Simulation summary

* RhCuZn$_{4}$ [No. 12]: r2SCAN Debye characteristic temperature from elastic data 303.8 K
* Y$_{5}$Mo$_{2}$O$_{12}$ [No. 12]: HSE06 theoretical bandgap energy 1.29 eV
* C$_{6}$H$_{9}$N$_{3}$Se$_{2}$ [No. 4]: r²SCAN+D3(BJ) volume per atom 12.5 Å³ per atom
* Pb$_{2}$ZrSnO$_{6}$ [No. 99]: PBEsol (remark: without LO-TO splitting) highest phonon wavenumber at q = 0 (without LO–TO splitting) 720 cm-1